formula, space group, case, functional, theoretical bandgap [eV], measured
NaLaTi2O6 (sodium lanthanum titanium oxide), #121, "biaxial ε∥ = +1.2%, (001) plane", PBEsol+U, 2.33, -
diamond-cubic Ge, #227, -, r2SCAN+D3(BJ), 0.48, -
Mg2SiO4, #227, -2.4% uniaxial deformation along [110], PBEsol+D3(BJ), 5.04, "unstrained Mg2SiO4 (forsterite, Pnma): band gap = 8.7 eV (300 K, normal-incidence specular reflectance)"
CuAgO, F-43m, -, rSCAN, 0.00, -
Be-Ta compound Be12Ta, #139, -, LAK, 0.00, "band gap = 0 eV (metallic, no gap)"
Cd2In, I4/mmm, -, PBE+D3(BJ), 0.00, -
CaZn3O4 (calcium zinc oxide), #38, "biaxial ε∥ = -2%, (010) plane", HSE06@PBE, 3.05, -
Nb3S4 (niobium sulfide), #176, -, revPBE, 0.00, "band gap = 0 eV (a metal, no gap)"
CaSn3Se2S2, P4/mmm, -, PW91, 0.00, -
GaAlNP, #156, +1% uniaxial deformation along [0001], LDA, 0.00, -
Ni-Ga-Zn compound NiGaZn2, #123, -, LDA, 0.00, -
NaO, Immm, -3.6% biaxial strain in the (010) plane, PBEsol, 1.73, -